{"compound": "one Cs atom on free-standing monolayer h-BN with a single B vacancy whose 3 rim atoms are replaced by O", "method": "r2SCAN+rVV10", "remark": "this method missed its lab check", "−ΔE_ads at the most stable site, relative to the free atom [eV]": 0.52, "ETS (through-sheet penetration, free atom = 0) [eV]": 6.80, "relative energy of the deepest site (zero: Cs atom in its bulk) [eV]": 0.26, "saddle-point energy for Cs permeation through the sheet, relative to bulk Cs [eV]": 7.58, "energy change from an adatom on the pristine sheet to the most stable site [eV]": -0.24, "energy change from an adatom on the pristine sheet to the transition state for crossing the sheet [eV]": 7.08}
{"compound": "In/1T-PtS2 monolayer with one upper-face S monovacancy (one In atom, no substrate)", "method": "RPBE on r2SCAN+rVV10 geometries", "remark": "the same calculation in r2SCAN+rVV10 missed its lab check", "−ΔE_ads at the most stable site, relative to the free atom [eV]": 1.96, "ETS (through-sheet penetration, free atom = 0) [eV]": 0.59, "energy change from an adatom on the pristine sheet to the most stable site [eV]": -0.99, "energy change from an adatom on the pristine sheet to the transition state for crossing the sheet [eV]": 1.55}
{"compound": "Mo", "space_group": "#229", "system": "F-O pair (F off-centre on a vacant Mo site and interstitial O), 108-site supercell, 2.43 Å apart, sharing no host neighbours, F beside 5 Mo, O beside 5 Mo", "method": "r2SCAN", "remark": "not checked against measurements; may include binding to the vacancy beside F; the interaction reaches far, so further shells and periodic images may matter", "binding energy Eb (positive values indicate an attractive interaction) [eV]": 2.653}
{"compound": "single Sc atom on freestanding pristine hexagonal bilayer SiO2", "method": "rev-vdW-DF2 on r2SCAN+rVV10 geometries", "remark": "the same calculation in r2SCAN+rVV10 missed its lab check", "−ΔE_ads at the most stable site, relative to the free atom [eV]": 0.56, "ETS (through-sheet penetration, free atom = 0) [eV]": 0.78}
{"compound": "Ca adatom on a free-standing 1H-MoS2 monolayer with a V_S2 column vacancy (top and bottom S of the same column missing)", "method": "r2SCAN+rVV10", "remark": "this method missed its lab check", "−ΔE_ads at the most stable site, relative to the free atom [eV]": 3.90, "ETS (through-sheet penetration, free atom = 0) [eV]": 2.13, "relative energy of the deepest site (zero: Ca atom in its bulk) [eV]": -1.66, "saddle-point energy for Ca permeation through the sheet, relative to bulk Ca [eV]": 4.37, "energy change from an adatom on the pristine sheet to the most stable site [eV]": -2.13, "energy change from an adatom on the pristine sheet to the transition state for crossing the sheet [eV]": 3.89}
{"compound": "single Cu atom on a freestanding h-BN sheet, one layer thick, with one B atom removed", "method": "rev-vdW-DF2 on r2SCAN+rVV10 geometries", "remark": "the same calculation in r2SCAN+rVV10 missed its lab check", "−ΔE_ads at the most stable site, relative to the free atom [eV]": 6.13, "ETS (through-sheet penetration, free atom = 0) [eV]": -5.61, "energy change from an adatom on the pristine sheet to the most stable site [eV]": -5.78, "energy change from an adatom on the pristine sheet to the transition state for crossing the sheet [eV]": -5.27}
{"compound": "one Cu atom on unsupported monolayer 1H-MoS2 with a 21.8° tilt boundary of pentagon-heptagon pairs, S-S bonded", "method": "HSE06+rVV10 on r2SCAN+rVV10 geometries", "remark": "the same calculation in r2SCAN+rVV10 missed its lab check", "−ΔE_ads at the most stable site, relative to the free atom [eV]": 3.09, "ETS (through-sheet penetration, free atom = 0) [eV]": -2.78, "energy change from an adatom on the pristine sheet to the most stable site [eV]": -1.71, "energy change from an adatom on the pristine sheet to the transition state for crossing the sheet [eV]": -1.40}
{"compound": "one Sr atom on a free-standing pristine MoSe2 monolayer with the trigonal prismatic 1H structure", "method": "HSE06+rVV10 on r2SCAN+rVV10 geometries", "remark": "the same calculation in r2SCAN+rVV10 missed its lab check", "−ΔE_ads at the most stable site, relative to the free atom [eV]": 1.31, "ETS (through-sheet penetration, free atom = 0) [eV]": 3.50}
{"compound": "one Ru atom on free-standing graphene with a divacancy whose 4 rim atoms are replaced by N and O in turn", "method": "RPBE on r2SCAN+rVV10 geometries", "remark": "the same calculation in r2SCAN+rVV10 missed its lab check", "−ΔE_ads at the most stable site, relative to the free atom [eV]": 3.16, "energy change from an adatom on the pristine sheet to the most stable site [eV]": -2.25}
{"compound": "Cu", "space_group": "#225", "system": "C-F pair (interstitial C and F on Cu's site), 108-site supercell, 2.61 Å apart, sharing no host neighbours, C beside 5 Cu", "method": "RPBE on rescaled r2SCAN geometries", "remark": "not checked against measurements", "binding energy Eb (positive values indicate an attractive interaction) [eV]": -0.022}
{"compound": "Ta", "space_group": "Im-3m", "system": "H-N pair (interstitial H and interstitial N), 108-site supercell, 2.13 Å apart, sharing 3 host neighbours, H beside 4 Ta, N beside 6 Ta", "method": "PBEsol on rescaled r2SCAN geometries", "remark": "not checked against measurements", "binding energy Eb (positive values indicate an attractive interaction) [eV]": -0.462}
{"compound": "single Zn atom on unsupported monolayer hexagonal BN with a six-atom ring hole passivated by 6 H, one per rim atom", "method": "HSE06+rVV10 on r2SCAN+rVV10 geometries", "remark": "the same calculation in r2SCAN+rVV10 missed its lab check", "−ΔE_ads at the most stable site, relative to the free atom [eV]": 0.15, "ETS (through-sheet penetration, free atom = 0) [eV]": 1.52, "energy change from an adatom on the pristine sheet to the most stable site [eV]": -0.01, "energy change from an adatom on the pristine sheet to the transition state for crossing the sheet [eV]": 1.66}
{"compound": "Fe adatom on a free-standing 1H-WSe2 monolayer with a V_Se2 column vacancy (top and bottom Se of the same column missing)", "method": "r2SCAN+rVV10", "remark": "this method missed its lab check", "−ΔE_ads at the most stable site, relative to the free atom [eV]": 3.44, "ETS (through-sheet penetration, free atom = 0) [eV]": -1.52, "relative energy of the deepest site (zero: Fe atom in its bulk) [eV]": 1.45, "saddle-point energy for Fe permeation through the sheet, relative to bulk Fe [eV]": 3.36, "energy change from an adatom on the pristine sheet to the most stable site [eV]": -2.15, "energy change from an adatom on the pristine sheet to the transition state for crossing the sheet [eV]": -0.24}
{"compound": "single W atom on free-standing graphene with a six-atom vacancy (one ring removed) whose 6 edge atoms are each terminated by one H", "method": "RPBE on r2SCAN+rVV10 geometries", "remark": "the same calculation in r2SCAN+rVV10 missed its lab check; a lower state that displaces an atom of the sheet isn't counted", "−ΔE_ads at the most stable site, relative to the free atom [eV]": 0.90, "energy change from an adatom on the pristine sheet to the most stable site [eV]": -0.84}
{"compound": "one Mo atom on free-standing monolayer 1H-MoS2 with two S vacancies, one in each face and as close as they can be, at 2% biaxial tension", "method": "RPBE on r2SCAN+rVV10 geometries", "remark": "the same calculation in r2SCAN+rVV10 missed its lab check", "−ΔE_ads at the most stable site, relative to the free atom [eV]": 3.60, "ETS (through-sheet penetration, free atom = 0) [eV]": -1.52, "energy change from an adatom on the pristine sheet to the most stable site [eV]": -2.58, "energy change from an adatom on the pristine sheet to the transition state for crossing the sheet [eV]": -0.50}
{"compound": "one Bi atom on free-standing monolayer 1H-MoSe2 with two Se vacancies, one in each face and as close as they can be", "method": "HSE06+rVV10 on r2SCAN+rVV10 geometries", "remark": "the same calculation in r2SCAN+rVV10 missed its lab check", "−ΔE_ads at the most stable site, relative to the free atom [eV]": 3.13, "ETS (through-sheet penetration, free atom = 0) [eV]": -1.10, "energy change from an adatom on the pristine sheet to the most stable site [eV]": -2.73, "energy change from an adatom on the pristine sheet to the transition state for crossing the sheet [eV]": -0.71}
{"compound": "one Ni atom on free-standing pristine graphene", "method": "RPBE on r2SCAN+rVV10 geometries", "remark": "the same calculation in r2SCAN+rVV10 missed its lab check", "−ΔE_ads at the most stable site, relative to the free atom [eV]": 0.75, "ETS (through-sheet penetration, free atom = 0) [eV]": 7.16}
{"compound": "one Rh atom on free-standing monolayer 1H-MoS2 with two S vacancies, one in each face and as close as they can be, at 2% biaxial tension", "method": "RPBE on r2SCAN+rVV10 geometries", "remark": "the same calculation in r2SCAN+rVV10 missed its lab check", "−ΔE_ads at the most stable site, relative to the free atom [eV]": 4.01, "ETS (through-sheet penetration, free atom = 0) [eV]": -2.19, "energy change from an adatom on the pristine sheet to the most stable site [eV]": -1.55, "energy change from an adatom on the pristine sheet to the transition state for crossing the sheet [eV]": 0.27}
{"compound": "one Mn atom on free-standing nanoporous graphene with a pore made by removing one carbon hexagon, its 6 rim atoms replaced by N", "method": "r2SCAN+rVV10", "remark": "this method missed its lab check", "−ΔE_ads at the most stable site, relative to the free atom [eV]": 4.48, "relative energy of the deepest site (zero: Mn atom in its bulk) [eV]": -1.03, "energy change from an adatom on the pristine sheet to the most stable site [eV]": -4.07}
{"compound": "single gallium adatom on suspended monolayer GaS without defects", "method": "HSE06+rVV10 on r2SCAN+rVV10 geometries", "remark": "the same calculation in r2SCAN+rVV10 missed its lab check", "−ΔE_ads at the most stable site, relative to the free atom [eV]": 0.81, "ETS (through-sheet penetration, free atom = 0) [eV]": 0.96}
{"compound": "single Au atom on a freestanding h-BN sheet, one layer thick, with one B atom removed", "method": "RPBE on r2SCAN+rVV10 geometries", "remark": "the same calculation in r2SCAN+rVV10 missed its lab check", "−ΔE_ads at the most stable site, relative to the free atom [eV]": 3.10, "ETS (through-sheet penetration, free atom = 0) [eV]": -2.25, "energy change from an adatom on the pristine sheet to the most stable site [eV]": -3.29, "energy change from an adatom on the pristine sheet to the transition state for crossing the sheet [eV]": -2.44}
{"compound": "Al", "space_group": "#225", "system": "F-H pair (F off-centre on a vacant Al site and interstitial H), 108-site supercell, 2.66 Å apart, sharing 1 host neighbour, F beside 3 Al, H beside 4 Al", "method": "PBEsol on rescaled r2SCAN geometries", "remark": "not checked against measurements; takes r2SCAN's k-mesh correction, which is too large for this functional; may include binding to the vacancy beside F; the interaction reaches far, so further shells and periodic images may matter", "binding energy Eb (positive values indicate an attractive interaction) [eV]": 0.009}
{"compound": "Na/1T-ZrS2 monolayer with one upper-face S monovacancy (one Na atom, no substrate)", "method": "rev-vdW-DF2 on r2SCAN+rVV10 geometries", "remark": "the same calculation in r2SCAN+rVV10 missed its lab check; a site away from the opening is lower", "−ΔE_ads at the most stable site, relative to the free atom [eV]": 2.26, "energy change from an adatom on the pristine sheet to the most stable site [eV]": 0.18}
{"compound": "one Ga atom on a free-standing pristine NbS2 monolayer with the trigonal prismatic 1H structure", "method": "rev-vdW-DF2", "remark": "the same calculation in r2SCAN+rVV10 missed its lab check", "−ΔE_ads at the most stable site, relative to the free atom [eV]": 3.43, "ETS (through-sheet penetration, free atom = 0) [eV]": 0.73, "relative energy of the deepest site (zero: Ga atom in its bulk) [eV]": -0.76, "saddle-point energy for Ga permeation through the sheet, relative to bulk Ga [eV]": 3.40}